Computed values

Within r2SCAN with HSE06's shift, melt-quenched amorphous zirconium magnesium strontium oxynitride (Mg/(Zr+Mg+Sr) = 0.12, Sr/(Zr+Mg+Sr) = 0.08, N/(N+O) = 0.06) (remark: a learned potential made the glass) is found to have a computed optical band gap (Tauc) of 4.16 eV and a real part of the refractive index at 633 nm of 2.177.
melt-quenched amorphous silicon calcium oxynitride (Ca/(Si+Ca) = 0.19, N/(N+O) = 0.16) was studied in r2SCAN with HSE06's shift (remark: a learned potential made the glass), where its computed optical band gap (Tauc) equals 5.77 eV and its real part of the refractive index at 633 nm equals 1.604.